At the optB86b-vdW on r2SCAN geometries level, sodium diffusing by the vacancy mechanism in Sc-Al compound ScAl in No. 221 (substitutional on the Al site, paired with an Al vacancy, chemical potentials limited by the elemental phases or spontaneous vacancy formation, competing compounds neglected) (remark: the same calculation in r2SCAN missed its lab check; the whole cell distorts, so it may depend on the cell's size; an upper bound; diffusion in real samples may be far faster) shows an activation energy of diffusion with equilibrium vacancies, Sc-rich of 3.15 eV and an activation energy of diffusion with equilibrium vacancies, Al-rich of 4.10 eV.

At the optB86b-vdW on r2SCAN geometries level, potassium diffusing by the vacancy mechanism in nickel silicide Ni₃Si in No. 221 (substitutional on the Ni site, paired with a Ni vacancy, chemical potentials limited by the elemental phases or spontaneous vacancy formation, competing compounds neglected) (remark: the same calculation in r2SCAN missed its lab check; diffusion in real samples may be far faster) shows an activation energy of diffusion with equilibrium vacancies, Ni-rich of 2.00 eV and an activation energy of diffusion with equilibrium vacancies, Si-rich of 1.40 eV.

At the DFT-r2SCAN level, scandium diffusing by the vacancy mechanism in Ta in No. 229 (occupying the Ta lattice site, associated with a missing Ta atom) (remark: this method missed its lab check on differences between solutes) shows an intrinsic diffusion activation energy (equilibrium vacancies) of 3.42 eV and an extrinsic diffusion activation energy (fixed vacancy concentration) of 0.25 eV.

At the RPBE on r2SCAN geometries level, yttrium diffusing by the vacancy mechanism in molybdenum nitride MoN in No. 62 (Mo-site substitution plus Mo vacancy, b < c < a cell convention, element-rich limits at the elemental phases or spontaneous vacancy onset, ignoring other compounds) (remark: the same calculation in r2SCAN missed its lab check; the perfect host can distort, which makes this less sure; a structure wasn't relaxed in its final electronic state; diffusion in real samples may be far faster) shows an activation energy of diffusion with equilibrium vacancies, Mo-rich of 2.93 eV and an activation energy of diffusion with equilibrium vacancies, N-rich of 2.49 eV.

According to optB86b-vdW on r2SCAN geometries, palladium diffusing by the vacancy mechanism in tungsten silicide WSi₂ in No. 139 (substitutional on the W site, paired with a W vacancy, chemical potentials limited by the elemental phases or spontaneous vacancy formation, competing compounds neglected) (remark: the same calculation in r2SCAN missed its lab check; may not be converged with the cell's size; an upper bound; diffusion in real samples may be far faster) has an activation energy of diffusion with equilibrium vacancies, W-rich of 9.01 eV and an activation energy of diffusion with equilibrium vacancies, Si-rich of 8.09 eV.

According to optB86b-vdW on r2SCAN geometries, Rh migration by the vacancy mechanism in Ni2Al3 in P-3m1 (on Al's site, paired with a vacancy of Al, rich limits set by the pure elements or spontaneous vacancies, ignoring other compounds) (remark: the same calculation in r2SCAN missed its lab check; diffusion in real samples may be far faster) has an activation energy of diffusion with equilibrium vacancies, Ni-rich of 2.87 eV and an activation energy of diffusion with equilibrium vacancies, Al-rich of 3.90 eV.

According to optB86b-vdW on r2SCAN geometries, hafnium diffusing by the vacancy mechanism in Au-Al compound AuAl₂ in No. 225 (substitutional on the Al site, paired with an Al vacancy, chemical potentials limited by the elemental phases or spontaneous vacancy formation, competing compounds neglected) (remark: the same calculation in r2SCAN missed its lab check; diffusion in real samples may be far faster) has an activation energy of diffusion with equilibrium vacancies, Au-rich of 1.90 eV and an activation energy of diffusion with equilibrium vacancies, Al-rich of 2.56 eV.

At the PBEsol on r2SCAN geometries level, rhenium diffusing by the vacancy mechanism in Ru-Al compound RuAl in No. 221 (Re_Ru + V_Ru start, lowest-energy pair with Re on the Al site, rich limits from the elemental phases or spontaneous vacancy formation, competing phases ignored) (remark: the same calculation in r2SCAN missed its lab check; an upper bound; diffusion in real samples may be far faster) shows an activation energy of diffusion with equilibrium vacancies, Ru-rich of 4.06 eV and an activation energy of diffusion with equilibrium vacancies, Al-rich of 2.80 eV.